Simulation summary

| Formula | Symmetry | Case | Functional | Remark | Result |
|---|---|---|---|---|---|
| α-Cr2Ti | - | - | PBEsol | - | DOS near E_F (about ±0.4 eV) 0.658 states/eV per atom |
| Fe2VSc | #123 | (110) surface, slab thickness = 10.3 Å | r2SCAN+rVV10 | doubtful: a missing or small moment may come from starting with too little spin, or none | DOS near E_F (about ±0.2 eV) 0.714 states/eV per atom |
| LaNiO2 | P4/mmm | - | HSE03 | - | maximum local spin moment 1.042 Bohr magnetons |
| Y4N2STe2 | C2/m | - | r2SCAN+D3(BJ) | - | computed minimum direct band gap 1.317 eV |